First-principles data

When a Ge atom occupying a P lattice site (Ge_P) in B2NP (P3m1) (on 1 of 9 sublattice sites) is calculated with PBEsol, the unit cell dimension a is 2.869 Å, the lattice constant c is 4.897 Å, the average distance from the impurity site to the 4 nearest atoms is 1.963 Å and the relative change in volume per atom is 0.427 %.
We ran LAK on an As atom occupying a Se lattice site (As_Se) (site 3 of 4) in Hf2ZrS2Se4 (P3m1) (on 1 of 16 sublattice sites) (remark: doubtful: it includes the strain energy of another functional's geometry) and found that its substitution energy E_sub is 2.63 eV.
When a neutral Ge vacancy (V_Ge) in TiSi2-type TiGe2 (supercell of 36 atoms, under germanium-rich conditions) is calculated with MACE-MPA-0 (machine-learned potential), the defect formation enthalpy ΔHf is 1.42 eV.
We ran PBE+D3(BJ) on a neutral Zr vacancy (V_Zr) in ZrTiS2Se2 (P-3m1) (24-atom supercell) and found that its density of states within about 0.4 eV of the Fermi energy is 0.508 states/eV per atom.
We ran PBE on InW3 (Fm-3m) and found that its K0 is 232 GPa.
We ran RPBE on HfNbO4 (P-4m2) (remark: doubtful) and found that its density of states within about 0.4 eV of the Fermi energy is 0.525 states/eV per atom.
We ran optB88-vdW on a 2D sheet of HfTe2 (P-3m1) (4 ML) and found that its energy of cleavage is 0.38 J/m².
When the (010) surface of AgS (C2/c) (6.4 Å film) is calculated with PET-MAD-S 1.6 (machine-learned potential), the surface energy σ is 0.87 J/m².